1. Sr in Fm-3m, (001) surface, 18.0 Å film: r²SCAN+D3(BJ) (remark: doubtful: it includes the strain energy of another functional's geometry) surface energy γ 0.40 J m⁻²
2. marcasite FeTe₂ in Pnnm, No. 58, (001)-oriented surface, 3.9 Å film: DFT (r2SCAN) (remark: doubtful) surface energy γ 0.83 J m⁻²
3. ordered Ga₀.₈Al₀.₂P₀.₂As₀.₈ in I-4m2, No. 119, (100)-oriented surface, 8.0 Å film: r²SCAN+rVV10 (remark: doubtful: it includes the strain energy of another functional's geometry) surface energy γ 0.90 J m⁻²
4. TiTaAl₄ in Amm2, No. 38, (010)-oriented surface, 3.9 Å film: DFT (PBEsol) surface energy γ 2.01 J m⁻²